Simulation summary

Task: estimate the LAK result for the Nb-Pd compound NbPd4 (I4/m, tetragonal) (-1.5% (001) biaxial strain).
Answer: computed band gap 0.0 eV

Q: What does r2SCANh give for 2H-CrS2 (P63/mmc) (+3.6% shear strain between [11-20] and [0001])?
A: The computed band gap is 1.3 eV.

Task: estimate the PBEsol result for Ti4AlN2S (P-6m2).
Answer: computed band gap 0.0 eV

Task: estimate the LDA (VWN) result for AgAuS2 (C2/m) (+2% uniaxial strain along [100], other dimensions held).
Answer: computed band gap 0.0 eV